First-principles data

We ran HSE06 at r2SCAN's lattice on a complex of a H interstitial and an O dopant on an As site (H(i)–O(As)) in zinc-blende GaAs [F-43m, No. 216] (charge state 0, C_3v symmetry) (remark: the cell may be too small) and found that its bond length H-Ga (at the defect, 64-site cell, one k-point) is 1.539 Å and its mean distance from O to 3 Ga neighbours (for the defect's O, 64-site cell, one k-point) is 1.992 Å.

When zirconium solute at the Σ7 CSL symmetric tilt boundary (321)[-111] in fcc rhodium (Γ = 1/0.81 atoms/nm²) is calculated with r²SCAN (remark: not checked against measurements; the host has moments that may be an artifact), the free-surface segregation energy from a substitutional site in bulk Rh (negative if bound) (solute at its most stable site on either fracture surface) is -0.51 eV.

We ran HISS on a Ga dopant on a Ti site (Ga(Ti)) in rutile (TiO2) (spin magnetic moments of 2 and 1 μB in charge states +1 and 0, respectively) (remark: depends on the cell's size) and found that its mass-weighted displacement ΔQ between the charge states (+1/0) is 3.05 amu^½ Å and its largest displacement of an atom between the charge states (+1/0) is 0.23 Å.

When an extra O atom in amorphous Cu50Ta50 (mean over cells, without zero-point energy) is calculated with r²SCAN (remark: not checked against measurements; the glass itself settled at a site, which makes this unsure; a most stable site has a host atom moved to another place, and a lower one may have been missed; a learned potential made the glass), the solution energy at the most stable site (per atom, from triplet O2 gas) is -4.18 eV.

When diffusion of the pair of substitutional As and a vacancy on Si sites along the (101) twin boundary in MnP-type NiSi is calculated with GGA-PBEsol (remark: not checked against measurements), the segregation energy from the same defect in bulk NiSi (negative if bound) is 0.01 eV.

We ran optB88-vdW//rev-vdW-DF2 on the elementary step RuOF4* → RuOF3* + F* on Zn-covered Ru(0001) with 15.7 preadsorbed Zn atoms per nm² (in-plane cell area 1.02 nm²) (remark: the same calculation in rev-vdW-DF2 missed its lab check on clean surfaces' barriers; an adsorbed state may be short-lived; the barrier may be far too high, as the path may not begin at the reactant's lowest pose) and found that its activation barrier from the adsorbed reactant is 0.44 eV.

When the reaction Ta(NH2)Cp(CO)3* → TaCp(CO)3* + NH2* on N-terminated ε-TaN(10-11) is calculated with r2SCAN+rVV10//rev-vdW-DF2 (remark: the same calculation in rev-vdW-DF2 missed its lab check), the activation barrier from the adsorbed reactant is 0.00 eV.

When a Sb dopant on a Ta site (Sb(Ta)) in B-Ta2O5 [C2/c, No. 15] is calculated with DD-RSH-CAM (remark: this charge state isn't settled), the distance from the Sb atom to its nearest neighbour, O (charge +2) is 1.86 Å and the displacement of the Sb atom from the lattice site (charge +2) is 0.21 Å.

When an ordered monolayer of the sulfonic acid C6H6O3S (R-SO3H → RSO3* + ½ H2, R = phenyl) on bare Pt(111) (3.75 molecules per nm², 1 per cell) is calculated with optB88-vdW on rev-vdW-DF2 geometries (remark: not checked against measurements; noisy by about 0.05 eV), the work function of the uncoated surface is 6.00 eV.

When the reaction Ni(CO)3* → Ni(CO)2* + CO* on Ni(111) is calculated with harmonic transition-state theory on r2SCAN+rVV10//rev-vdW-DF2 (remark: the same calculation in rev-vdW-DF2 missed its lab check on barriers; no saddle was found on the path), the log10 of the forward rate constant in s⁻¹ (200 °C) is 11.8, the log10 of the forward rate constant in s⁻¹ (300 °C) is 12.0 and the log10 of the forward rate constant in s⁻¹ (400 °C) is 12.2.

When a C atom (in CH3; bonded to 3 H, and to O of the surface) of reacted AlMe2(OiPr) (split into C4H10AlO (on Cu and O) and CH3 (on O)) on bare Cu2O(111) (coverage 0.81 per nm²) is calculated with HSE06 ΔSCF on r2SCAN+rVV10 geometries (remark: its lab check passed, but had no case like this; another termination may be more stable; the surface is metastable, as it has a lower form; includes a rearrangement of the slab; other products may be lower; less sure, as electrons probably drifted into a level that the hole pulls down), the core-level C 1s binding energy (from the vacuum level of the adsorbate-free surface, calibrated to one measured line) is 291.47 eV.

When C on O's site next to Cl on O's site in monoclinic ZrO2 [P21/c] (in its lowest form at each charge) is calculated with HSE (remark: not checked against measurements), the change in formation energy at a hydrostatic volume change of -1.5% (charge -1, Fermi level at the valence band top) is 382 meV, the change in formation energy at a hydrostatic volume change of +1.5% (charge -1, Fermi level at the valence band top) is -319 meV, the change in formation energy at -2% biaxial strain in the (001) plane (charge -1, Fermi level at the valence band top) is 390 meV, the change in formation energy at +2% biaxial strain in the (001) plane (charge -1, Fermi level at the valence band top) is -384 meV, the change in formation energy at -1% strain under uniaxial stress along [100] (charge -1, Fermi level at the valence band top) is 199 meV and the change in formation energy at +1% strain under uniaxial stress along [100] (charge -1, Fermi level at the valence band top) is -183 meV.